Simulation summary

| crystal | space group | case | theory | result |
|---|---|---|---|---|
| tetragonal PtFe₈ | I4/mmm, no. 139 | - | r2SCAN | density ρ 9.69 g/cc; decomposition energy (negative if stable) 32 meV/atom; cohesive energy 4.86 eV atom⁻¹; DOS(EF) 0.54 per eV per atom |
| Hf5Ga3 | P63/mcm | - | r2SCAN | density ρ 11.78 g/cc; decomposition energy (negative if stable) -14 meV/atom; cohesive energy 5.60 eV atom⁻¹; DOS(EF) 0.68 per eV per atom |
| tetragonal Ba₄Sb₂O | P4/nmm, no. 129 | - | r2SCAN | density ρ 4.97 g/cc; cohesive energy 4.01 eV atom⁻¹ |
| tetragonal MoZr₃Si₄O₁₆ | P4̄m2, no. 115 | nonmagnetic calculation | r2SCAN | density ρ 4.71 g/cc; cohesive energy 6.69 eV atom⁻¹ |